Simulation summary

La2PbSnS6 (space group I4/m) / MACE-MPA-0 (machine-learned potential) / wavenumber of the lowest-lying optical phonon at the Brillouin zone centre (negative if imaginary) -129.5 cm^-1
rhombohedral Fe6LiGe3Si (space group R3m, rhombohedral), -2.4% strain applied along the [0001] axis / DFT-PBEsol (remark: doubtful: it includes the strain energy of another functional's geometry) / ΔE vs. the undeformed cell -2.910 meV per atom